First-principles data

Formula & Symmetry & Method & Remark & Energy of mixing ΔE_mix (reference states: TiRhZn and TiRhCu, both in space group Cmcm) [meV atom⁻¹] \\
\hline
Ti2Rh2ZnCu & C2/m & PET-OMat-S (machine-learned potential) & doubtful: the cell and its end members may not have kept one structure & -8.259 \\